{"formula": "CuZn(110) on a RuSi(110) substrate", "xc": "r2SCAN+rVV10", "work of separation [J/m²]": 2.98, "work of adhesion (at most twice the metal's surface energy) [J/m²]": 2.98, "contact angle [degrees]": 32, "spacing [Å]": 2.11}